DFT results

According to PBE0-D3(BJ), gaseous BMe has a B-C bond length (central atom to ligand) of 1.530 angstrom, an intrinsic atomic orbital charge on the central B of 0.11 e and a net Bader charge on the B center of 0.74 e.
At the PBE0-D3(BJ) level, gaseous BMe2(hfac) (hfac: hexafluoroacetylacetonato) shows a B-C bond length (central atom to ligand) of 1.588 angstrom, a B-O bond length (central atom to ligand) of 1.575 angstrom, an intrinsic atomic orbital charge on the central B of 0.42 e and a net Bader charge on the B center of 2.11 e.
At the ωB97X-D3(BJ) level, the gas-phase ligand exchange B(CH3)3 + BH3 → BH(CH3)2 + BH2CH3 shows a bond length r(B–C) (reactant 1, reacting bond) of 1.58 angstrom, a Mayer bond order in reactant 1 of the B–C bond involved in the reaction of 1.19, a Hirshfeld partial charge on the B atom of the first reactant of 0.20 e, a r(B-H) for the reacting bond of reactant 2 of 1.20 angstrom, a MBO(B–H) for the reacting bond in the second reactant of 0.98 and a charge on the boron centre in the second reactant by Hirshfeld partitioning of 0.18 e.
At the ωB97X-D3(BJ) level, gaseous BMe(OMe)⁺ (singlet, cation of: methoxo(methyl)boron) shows a distance from central B to ligand C of 1.508 angstrom, a B–O distance of 1.222 angstrom and a θ_C-B-O of 180 deg.
According to ωB97X-D3(BJ), the gas-phase ligand-exchange TS for Rh(CH<sub>2</sub>CHCH<sub>2</sub>)<sub>3</sub> + BCl<sub>3</sub> → Rh(CH<sub>2</sub>CHCH<sub>2</sub>)<sub>2</sub>Cl + BCl<sub>2</sub>CH<sub>2</sub>CHCH<sub>2</sub> (step 1 of 2 on the singlet surface) has a boron–carbon distance for the bond that the reaction forms of 1.64 angstrom and a Mayer bond order for the boron–carbon bond established in the course of the reaction of 0.97.
According to ωB97X-D3(BJ), gaseous B(vinyl)⁻ (doublet, anion of: vinylboron) has a distance from central B to ligand C of 1.477 angstrom.
At the ωB97X-D3(BJ) level, gaseous B(vinyl)2 (name: divinylboron) shows a distance from central B to ligand C of 1.465 angstrom and an angle C-B-C of 180 deg.
At the ωB97X-D3(BJ) level, gaseous BMe2 (name: dimethylboron) shows a distance from central B to ligand C of 1.555 angstrom and an angle C-B-C of 128 deg.
At the ωB97X-D3(BJ) level, gaseous BMe2(NCO) (name: (isocyanato)dimethylborane) shows a distance from central B to ligand C of 1.569 angstrom, a B–N distance of 1.442 angstrom, an angle C-B-C of 123 deg, a narrowest C–B–N angle of 118 deg and a maximum C-B-N angle of 120 deg.
At the ωB97X-D3(BJ) level, the entrance-channel complex of the gas-phase Al(CH<sub>3</sub>)<sub>2</sub>Cl + BH<sub>3</sub> → AlH(CH<sub>3</sub>)Cl + BH<sub>2</sub>CH<sub>3</sub> exchange reaction (in the singlet electronic state) shows a boron–carbon distance for the bond that the reaction forms of 3.67 angstrom and a Mayer bond order for the boron–carbon bond established in the course of the reaction of 0.00.
According to PBE0-D3(BJ), gaseous [BMe2(NEtMe)]2 has a B-C bond length (central atom to ligand) of 1.611 angstrom, a shortest B-N distance, centre to ligand of 1.631 angstrom, a longest B-N bond length, centre to ligand of 1.638 angstrom, an intrinsic atomic orbital charge on the central B of 0.25 e, a net Bader charge on the B center of 2.02 e and a M–M distance, where M is the central atom of 2.250 angstrom.